DFT results

Task: estimate the MS-B86bl result for neutral H at an interstitial site (H_i) in alpha-SrGeP2O8 (cell size N_atoms = 48).
Answer: M_tot per cell 1 Bohr magnetons and highest spin moment of any atom 0.436 Bohr magnetons

Task: estimate the rVV10 result for Cr incorporated on the Mn sublattice (Cr_Mn) in monoclinic MnPtSe4 (C2/m, no. 12) (1 of 6 replaced) (remark: not the ground state).
Answer: M_tot per cell 17.09 Bohr magnetons and highest spin moment of any atom 2.994 Bohr magnetons

Q: What does N12 give for neutral interstitial Cl (Cl_i) in monoclinic CsCu2Cl2I (P21/m, no. 11) (cell size N_atoms = 24)?
A: The M_tot per cell is 0.978 Bohr magnetons and the highest spin moment of any atom is 0.145 Bohr magnetons.

Q: What does PBEsol+SOC give for Ca incorporated on the Mo sublattice (Ca_Mo) in 2H-MoSe2 (12.5% Ca-doped) (remark: doubtful: the moment doesn't fit the electron count, so bands are partly filled on this k-mesh)?
A: The M_tot per cell is 1.671 Bohr magnetons, the highest spin moment of any atom is 0.334 Bohr magnetons and the magnitude of the largest atomic orbital magnetic moment is 0.010 Bohr magnetons.